crystal & symmetry & case & theory & shortest H–Zr interatomic distance [Å] & H–Zr stretching force constant for the nearest Zr atom [eV/Å²] & d(H–Zr) for the 2nd closest Zr atom [Å] & bond-stretching force constant between hydrogen and its 2nd closest zirconium atom [eV/Å²] & H–Zr distance (3rd nearest Zr atom) [Å] & k$_{stretch}$(H–Zr) for the 3rd nearest Zr [eV/Å²] \\
\hline
monoclinic ZrO$_{2}$ & P2$_{1}$/c, No. 14 & H-for-O substitution, O site with CN = 3, net defect charge +1 e & DFT (PBEsol) & 2.12 & 1.7 & 2.18 & 0.4 & 2.19 & 0.6 \\